Calculated properties

Formula  Symmetry  Case  Functional  ρ$_{0}$ × λ (∥ c) [10⁻¹⁶ Ω m²]
BaLaIr$_{2}$Ge$_{2}$  P4mm, No. 99  -  r2SCAN meta-GGA  44.99
Sc3RuCu2  P4/mmm  -  r2SCAN meta-GGA  8.882
TiZn$_{2}$  P$\bar{3}$m1, No. 164  -  r2SCAN meta-GGA  21.88
LaAu2Zn3  P6/mmm  on the lattice of LaRh2Zn3  r2SCAN meta-GGA  7.910